| Formula | System | Functional | Remark | E$_{rel}$ of the initial state (ref. charge-neutral passivated site alone and free H$_{2}$) [eV] | Transition-state energy E$_{TS}$ referenced to the isolated neutral passivated dangling bond and H$_{2}$(g) [eV] | E$_{FS}$ relative to isolated neutral passivated site + H$_{2}$(g) [eV] |
|---|---|---|---|---|---|---|
| Si3≡Si• dangling bond near the HfO$_{2}$/Si(001) interface | 0.7 Å into the Si from interface 2, the lower (001) face of Si against HfO2, total charge 0, reaction: Si-H + H′2 → Si-H′ + HH′ | r2SCAN | one path at one site in one model; the same calculation in HSE06 missed its lab check | 0.05 | 1.85 | 0.40 |